Simulation summary

c-Zr3N4 in I-43d by DFT (r2SCAN) => energy above the hull (EAH) 61 meV/atom, E_coh 6.92 eV per atom, density ρ 7.04 g cm⁻³ [observed: density 7.15 g/cm³ (cubic (c-Zr3N4))]
zinc-blende SiGe in F-43m, Sn on Ge's site next to interstitial F, an ordered alloy by hybrid DFT (HSE06) (remark: shallow levels aren't counted) => highest stable charge state 1 e, most negative stable charge state -1 e
InSbSe in Pm, Se vacancy, site 1b at 0.08 0.5 0.81 by r2SCAN+rVV10 with HSE06 band edges => PL FWHM (300 K, hole capture, initial charge -1) 0.21 eV
B20 CrSi, (110)-oriented surface, terminated by a half layer of Si, with Si and CrSi beneath and, on the other side, terminated by a half layer of Si, with CrSi beneath by DFT (r2SCAN) => mean E_surf 2.03 J m⁻², isotropic part of the mean tensile surface stress 0.0 N/m